Compound	Symmetry	Case	Theory	Remark	Result
one Ga atom on free-standing pristine hexagonal bilayer SiO2	-	-	rev-vdW-DF2 on r2SCAN+rVV10 geometries	the same calculation in r2SCAN+rVV10 missed its lab check	binding energy (at its deepest site, against the free atom, positive if bound) 0.20 eV; energy relative to the free atom (at the transition state for passing through) 0.71 eV
O vacancy near the interface of the (001) face of monoclinic HfO2 on amorphous SiO2	-	1.5 Å into the monoclinic HfO2 from interface 1, total charge 0, reaction: the O vacancy + H2 → 2 H on its cations	r²SCAN	one path at one site in one model; the H2 is bound to the site; the start was held apart, and is no minimum; a doubtful saddle; no saddle lies above both ends; not checked against measurements	forward barrier 0.00 eV
O-deficient site (V_O) with 2 H added, close to the a-HfO2/a-InGa3Zn2O8 interface	-	0.1 Å into the amorphous HfO2 from interface 2	TASK	one site in one model; one charge is only metastable; the glass itself may hold the carrier; includes a wider rearrangement of the stack; the same calculation in HSE06 missed its lab check	transition level above valence band of amorphous InGa3Zn2O8 (+2/0) 2.80 eV
CHCHCHC* + O* -> CCHCHC* + OH* on Ni (111)	-	-	harmonic transition-state theory on optB88-vdW//rev-vdW-DF2	the same calculation in rev-vdW-DF2 missed its lab check on barriers	log10 of the forward rate constant in s⁻¹ (200 °C, per site at unit coverages) 0.0; log10 of the forward rate constant in s⁻¹ (300 °C, per site at unit coverages) 2.4; log10 of the forward rate constant in s⁻¹ (400 °C, per site at unit coverages) 4.1; log10 of the backward rate constant in s⁻¹ (300 °C, per site at unit coverages) 3.3
CH3N(C)CH3(ads) → CH3N(C)CH2(ads) + H(ads) on the Ru(0001) surface	-	-	harmonic transition-state theory on rev-vdW-DF2	this method missed its lab check on barriers	log10 of the forward rate constant in s⁻¹ (200 °C) 5.2; log10 of the forward rate constant in s⁻¹ (300 °C) 6.5; log10 of the forward rate constant in s⁻¹ (400 °C) 7.4; log10 of the backward rate constant in s⁻¹ (300 °C, per site at unit coverages) 5.7
CF3COOH adsorbed on H-terminated Si(100)-(2×1) with one H per dimer atom	-	coverage 0.85 per nm², reacted: 1 of its O on 1 Si, 1 of its C on 1 Si, inserted into a surface bond, and in the surface 1 Si-Si bond opened	HSE06-D3//r2SCAN+rVV10	not checked against measurements; other products may be lower	reactive adsorption energy from the gas (negative if exothermic) -0.98 eV
water-solvated Ge(OH)3-H	-	before any attack on the bond shown by the dash	ωB97M-V/SMD//B3LYP-D4	-	Ge-H Wiberg bond order (bond to the leaving group) 0.88; intrinsic atomic orbital charge on the central Ge 1.52 e; intrinsic atomic orbital charge on the leaving H -0.11 e; HOMO energy -11.353 eV; LUMO energy (may be a diffuse state) 0.874 eV
wurtzite GaN	P63mc	interstitial Zn, charge +2, no free-carrier scattering, 1e20 defects/cm³, averaged over directions	r2SCAN + T-matrix and Boltzmann transport	this method missed its lab check on dopants that give free carriers; the defect's scattering is probably a little low	reduction of the lattice thermal conductivity at 300 K 59 %; added thermal resistivity at 300 K 5.9 m K/kW